DFT results

[PBEsol] Sr2HfS4 (Pbam): bulk modulus B_0 = 57 GPa
[PBEsol] trigonal InGa5N6 (indium gallium nitride) (No. 156): frequency of the lowest Γ-point optical mode (negative values denote imaginary frequencies) = 61.14 cm-1, direction-averaged lattice contribution to the thermal conductivity at room temperature = 89.43 W/m·K, κ_ph(300 K) perpendicular to the c axis = 110.2 W/m·K, lattice thermal conductivity (κ_xx + κ_yy + κ_zz)/3 at room temperature with one isotope per element = 103.6 W/m·K
[HSE06] monoclinic BaSr5SSe3Te2 (No. 8), -2.4% uniaxial strain along [100]: volume = 32.8 Å³/atom
[rSCAN] HfNiGe (Pnma): calculated energy gap = 0.00 eV